Calculated properties

With vdW-DF-cx, we obtain for Al4 Cl4 S3 Se1 (space group P1) (remark: doubtful: it includes the strain energy of another functional's geometry) a formation energy of -1.35 eV/atom.
Calculations on Ca1 O2 Zn1 (space group Cmcm) with rev-vdW-DF2 (remark: doubtful: it includes the strain energy of another functional's geometry) yield a formation energy of -2.33 eV/atom.
With TM, we obtain for Al2 N1 O1 Sc6 (space group Fm3̄m) a formation energy of -1.32 eV/atom.
With SevenNet-0 (machine-learned potential), we obtain for Sc2S2O6ClF (space group Pm) a formation energy of -2.23 eV/atom.
With DFT-PBEsol, we obtain for Ga8P4As3Sb (space group P3m1) a formation energy of -0.29 eV/atom.
Calculations on ordered In₀.₇₅Al₀.₂₅As (space group R3m) with DFT-PBEsol yield a formation energy of -0.24 eV/atom.
With r2SCAN+rVV10, we obtain for CaRuNiGa2 (space group I-4m2) a formation energy of -0.42 eV/atom.
Calculations on Be1 Mg1 Te3 Zn1 (space group P3m1) with DFT-PBEsol yield a formation energy of -0.47 eV/atom.
With DFT (LDA), we obtain for Al3 Pd2 Sn1 (space group Pn3̄m) (remark: doubtful: it includes the strain energy of another functional's geometry) a formation energy of -0.52 eV/atom.
With r2SCAN+rVV10, we obtain for TaSn3S5Se3 (space group Pm) a formation energy of -0.66 eV/atom.
Calculations on Au1 Cu1 In4 (space group P4/mmm) with r2SCAN+rVV10 yield a formation energy of -0.18 eV/atom.
With PET-OMat-S (machine-learned potential), we obtain for Cu1 In3 Ni2 (space group P3̄m1) a formation energy of -0.02 eV/atom.
With r2SCAN+D3(BJ), we obtain for Br4 Li1 Sc1 (space group P2/m) a formation energy of -2.07 eV/atom.
With DFT (r2SCAN), we obtain for ordered Mg₀.₂₅Cd₀.₇₅Se (space group P4̄3m) a formation energy of -0.94 eV/atom.
Calculations on L10 VRh with rMS-RPBEl yield a formation energy of -0.43 eV/atom.
With DFT (r2SCAN), we obtain for Ag4 Ge1 S6 Ti1 (space group P1) a formation energy of -0.56 eV/atom.